{"compound": "In-substituted rutile TiO₂ (24-f.u. supercell, 2 In_Ti, 1 oxygen vacancy)", "system": "lowest-energy configuration found, zero stress, space group P1", "method": "r2SCAN+rVV10", "remark": "not checked against measurements; the rutile cell can't hold a distortion that may lower it", "average distance from Ti to its bonded neighbors [Å]": 1.941, "minimum bond length around Ti [Å]": 1.757, "ECoN(Ti)": 5.6, "greatest distance of any Ti atom from its ideal site [Å]": 0.37, "average distance from In to its bonded neighbors [Å]": 2.133, "minimum bond length around In [Å]": 2.116}
{"compound": "anatase TiO2 with 1 S for O in 16 formula units", "system": "stress-free, space group P1", "method": "r2SCAN+rVV10", "remark": "not checked against measurements; functionals give different space groups", "average distance from Ti to its bonded neighbors [Å]": 1.950, "minimum bond length around Ti [Å]": 1.837, "ECoN(Ti)": 5.8, "greatest distance of any Ti atom from its ideal site [Å]": 0.20, "greatest distance of any O atom from its ideal site [Å]": 0.36, "greatest distance of any S atom from its ideal site [Å]": 0.77}
{"compound": "rutile-structured TiO₂ with 2 indium substituted for titanium and 2 interstitially incorporated hydrogen per 8 formula units", "system": "most stable configuration found, stress-free, Pm symmetry", "method": "r2SCAN+rVV10", "remark": "not checked against measurements; another form of the cell is lower in this method", "average distance from Ti to its bonded neighbors [Å]": 1.944, "minimum bond length around Ti [Å]": 1.870, "ECoN(Ti)": 5.5, "greatest distance of any Ti atom from its ideal site [Å]": 0.21, "average distance from In to its bonded neighbors [Å]": 2.150, "minimum bond length around In [Å]": 2.133}
{"compound": "rutile TiO2 with 1 Gd for Ti and 1 interstitial H in 16 formula units", "system": "lowest arrangement found, stress-free, space group P1", "method": "r2SCAN+rVV10", "remark": "not checked against measurements; the rutile cell can't hold a distortion that may lower it", "average distance from Ti to its bonded neighbors [Å]": 1.950, "minimum bond length around Ti [Å]": 1.838, "ECoN(Ti)": 5.7, "greatest distance of any Ti atom from its ideal site [Å]": 0.22, "average distance from Gd to its bonded neighbors [Å]": 2.221, "minimum bond length around Gd [Å]": 2.175}
{"compound": "antimony- and nitrogen-doped TiO₂ of the α-PbO₂ type (1 Sb in place of titanium and 1 N in place of oxygen in 16 formula units)", "system": "lowest-energy configuration found, zero stress, space group P1", "method": "r2SCAN+rVV10", "remark": "not checked against measurements; the α-PbO2-type cell's phonons weren't tested", "average distance from Ti to its bonded neighbors [Å]": 1.944, "ECoN(Ti)": 5.5, "average distance from Sb to its bonded neighbors [Å]": 1.995, "ECoN(Sb)": 6}